Ga₅RuY (P4/mmm), neutral Ru_{Y} center, 28 atoms per supercell by DFT (r2SCAN) => density of states within about 0.4 eV of the Fermi level 0.448 states/eV per atom
Cs2NbBr2I4 (I4/mmm), Bi substituting for Nb, 1 in 4 by vdW-DF-C09 => density of states within about 0.4 eV of the Fermi level 0.605 states/eV per atom
W2MoSiC4 (P3m1), N substituting for C (next to 3 Mo and 1 W), 1 in 16 by r²SCAN+SOC => density of states within about 0.4 eV of the Fermi level 0.446 states/eV per atom
Sr2Pt4PdGa3 (P-4m2), Cd substituting for Ga (8-fold site), 1 in 12 by optB88-vdW => density of states within about 0.4 eV of the Fermi level 0.428 states/eV per atom
fluorite-type AuIn₂ by HSE12s => density of states within about 0.4 eV of the Fermi level 0.279 states/eV per atom
PdPt₅Se₁₂ (C2/m), neutral v_{Pt} center (site 2 of 3), 36 atoms per supercell by DFT (LDA) => density of states within about 0.4 eV of the Fermi level 0.252 states/eV per atom
N₂TiV (P4/mmm) by vdW-DF-cx => density of states within about 0.4 eV of the Fermi level 0.655 states/eV per atom, shear modulus (Hill average) 185.8 GPa, Young's modulus (Hill average) 464.0 GPa, Poisson's ratio (Hill average) 0.249, longitudinal speed of sound in a polycrystal 9.762 km/s, transverse speed of sound in a polycrystal 5.645 km/s
Ca₃Cl₂Cu₂O₄ (I4/mmm), P_{O} center, 25% P doping by DFT (LDA) => density of states within about 0.4 eV of the Fermi level 0.328 states/eV per atom
AuCo₄Zr (F4̄3m), Pt_{Co} center, on 1 of 16 sublattice sites by DFT-PBEsol => density of states within about 0.4 eV of the Fermi level 1.238 states/eV per atom, spin polarisation near the Fermi level -63.45 %, net spin moment of the cell 18.08 μB, largest spin moment on one atom 1.367 μB
AsGa₅N₄ (R3m), neutral v_{N} center (site 4 of 4), 30 atoms per supercell by SOGGA => density of states within about 0.4 eV of the Fermi level 0.191 states/eV per atom
Ta2N (P-31m) by DFT-PBEsol => density of states within about 0.4 eV of the Fermi level 0.374 states/eV per atom
Ti5Si3O (P63/mcm), neutral Si vacancy, 36-atom cell by DFT-PBEsol => density of states within about 0.4 eV of the Fermi level 0.616 states/eV per atom
C₂InNb₄Ni (P6̄m2) by OFR2 => density of states within about 0.4 eV of the Fermi level 0.509 states/eV per atom
Mg12AuIn3 (P4/mmm), neutral Mg vacancy (site 2 of 5), 32-atom cell by DFT (r2SCAN) (remark: doubtful) => density of states within about 0.4 eV of the Fermi level 0.407 states/eV per atom
LaYFe2CGe2 (Cm), neutral H interstitial, 28-atom cell by DFT-PBEsol => density of states within about 0.4 eV of the Fermi level 0.559 states/eV per atom
C₂HfTa₃ (P3̄m1), Ti_{Hf} center, on 1 of 6 sublattice sites by hybrid DFT (HSE06) => density of states within about 0.4 eV of the Fermi level 0.361 states/eV per atom